## hexagonal RbBC₇ [P6̄m2]
r²SCAN+rVV10 results
shear modulus: 64 GPa
Young's modulus: 161 GPa

## orthorhombic GaZnMn₆Nb₆Si₄ [Pmm2]
DFT-r2SCAN results
shear modulus: 94 GPa
Young's modulus: 235 GPa

## orthorhombic TcBa₂O₃ [Immm]
DFT-r2SCAN results
shear modulus: 45 GPa
Young's modulus: 117 GPa

## tetragonal C₅H₄ [I4̄2m]
r²SCAN+rVV10 results
shear modulus: 24 GPa
Young's modulus: 60 GPa

## cubic Sn₃CaSe₄ [Pm3̄m]
r²SCAN+rVV10 results
shear modulus: 31 GPa
Young's modulus: 78 GPa

## monoclinic WHfO₄ [P2₁]
r²SCAN+U results
shear modulus: 101 GPa
Young's modulus: 267 GPa

## Zn2Co3IrS8 [P4332]
DFT-r2SCAN results
shear modulus: 61 GPa
Young's modulus: 156 GPa

## tetragonal Fe₃MnN₄ [I4̄2m]
DFT-r2SCAN results
shear modulus: 53 GPa
Young's modulus: 143 GPa

## monoclinic NiH₆C₄O₆ [P2₁/c]
r²SCAN+U+rVV10 results
shear modulus: 17 GPa
Young's modulus: 37 GPa

## monoclinic V₂GaO₄ [P2/c]
r²SCAN+U results
shear modulus: 78 GPa
Young's modulus: 206 GPa

## tetragonal Pt₂PdMn [P4/mmm]
DFT-r2SCAN results
shear modulus: 81 GPa
Young's modulus: 213 GPa

## trigonal Sn₇GaNa [P3m1]
r²SCAN+rVV10 results
shear modulus: 27 GPa
Young's modulus: 67 GPa

## NaTaO2 [P63/mmc]
DFT-r2SCAN results
shear modulus: 119 GPa
Young's modulus: 291 GPa

## rhombohedral AlCdSbTe [R3m]
r²SCAN+rVV10 results
shear modulus: 22 GPa
Young's modulus: 58 GPa

## trigonal ZrCuS₂ [P3m1]
DFT-r2SCAN results
shear modulus: 35 GPa
Young's modulus: 94 GPa

## WC-type NbN
DFT-r2SCAN results
shear modulus: 226.2 GPa
Young's modulus: 553 GPa
measured: NbN (phase not stated): shear modulus 156 GPa (isotropic average); NbN (ε, hexagonal, P63/mmc): Young's modulus 480 GPa

## Cs2CI [I-42d]
DFT-r2SCAN results
shear modulus: 5 GPa
Young's modulus: 12 GPa

## D024 Pt₃Zr
DFT-r2SCAN results
shear modulus: 108 GPa
Young's modulus: 283 GPa

## PbBi2MgO8 [P2]
DFT-r2SCAN results
shear modulus: 58 GPa
Young's modulus: 151 GPa

## monoclinic CeBaCl₅ [C2/c]
r²SCAN+U results
shear modulus: 14 GPa
Young's modulus: 37 GPa

## trigonal AlLaSi₂ [P3m1]
DFT-r2SCAN results
shear modulus: 45 GPa
Young's modulus: 113 GPa

## hexagonal ordered Mn₂Ga₀.₅Al₀.₅C [P6̄m2]
DFT-r2SCAN results
shear modulus: 105 GPa
Young's modulus: 260 GPa

## orthorhombic Mo₃C₂ [Fddd]
DFT-r2SCAN results
shear modulus: 159.3 GPa
Young's modulus: 400 GPa

## trigonal PdNi₂Co₁₅ [P3̄1m]
DFT-r2SCAN results
shear modulus: 95 GPa
Young's modulus: 247 GPa

## monoclinic Zr₂GaMn₂YN₆ [Cm]
DFT-r2SCAN results
shear modulus: 77 GPa
Young's modulus: 200 GPa

## tetragonal CoSrN [I4/mmm]
DFT-r2SCAN results
shear modulus: 32 GPa
Young's modulus: 83 GPa

## trigonal Mo₂WN₆ [P3m1]
DFT-r2SCAN results
shear modulus: 225 GPa
Young's modulus: 558 GPa

## tetragonal Pt₃Fe [I4/mmm]
DFT-r2SCAN results
shear modulus: 81 GPa
Young's modulus: 218 GPa

## trigonal Mn₅LiTe₆ [P3̄1m]
DFT-r2SCAN results
shear modulus: 16 GPa
Young's modulus: 43 GPa

## Ba2Ni2CuN2 [C2/c]
DFT-PBEsol results
shear modulus: 24 GPa
Young's modulus: 65 GPa

## monoclinic Zr₂BeO₅ [P2₁/c]
DFT-r2SCAN results
shear modulus: 70 GPa
Young's modulus: 182 GPa

## GdCuO3 [R-3c]
r²SCAN+U results
shear modulus: 75 GPa
Young's modulus: 198 GPa